DFT results

[r2SCAN+rVV10] alpha-germanium(II) telluride (R3m), substitutional vanadium impurity at the Ge site: minimum V–Te interatomic distance in charge state 0 = 2.85 Å, off-centre displacement of the V atom at charge 0 = 0.23 Å
[r2SCAN+rVV10] CdTe (cadmium(II) telluride), substitutional vanadium impurity at the Cd site: minimum V–Te interatomic distance in charge state 0 = 2.74 Å, off-centre displacement of the V atom at charge 0 = 0.11 Å
[DFT-HSE06] substitutional V on the Mo site next to a vacancy of Te in a freestanding 2H-MoTe2 monolayer (remark: such sites, shapes and spins missed their lab check): dNN(V–Te), q = -2 = 2.64 Å, Bader charge on V (q = -2) = 1.08 e